First-principles data

compound  space group  theory  refractive index at 589 nm
NiSb(PO4)2  #11  r²SCAN+U shifted to the HSE06 gap  1.14